DFT results

Calculations on the (100) surface of BaAg2GaGe (space group #129) (9.1 Å film) with r2SCAN-L yield a WF of 3.48 eV. With r²SCAN, we obtain for the (100) surface of TaMo8 (space group #139) (9.4 Å film) a WF of 3.89 eV. With r²SCAN, we obtain for the (001) surface of TaPt2 (space group #63) (11.8 Å film) a WF of 4.96 eV. With BEEF-vdW, we obtain for the (101) surface of La6Sn3O2 (space group #139) (14.3 Å film) a WF of 2.61 eV. Calculations on the (110) surface of TiRhAs (space group #216) (6.2 Å film) with r²SCAN yield a WF of 4.11 eV. Calculations on the (11-20) surface of LaYZn2In2 (space group #164) (7.0 Å film) with vdW-DF3-opt2 yield a WF of 3.99 eV. With GGA-PBEsol, we obtain for a (100) film of BaSr8Ca4 (about 7 Å thick (on the ordered crystal's own axes), with Li for the outermost Ca) a WF of 2.63 eV. With HSE, we obtain for the (001) surface of FeAs4 (space group #12) (4.6 Å film) (remark: doubtful) a WF of 4.46 eV.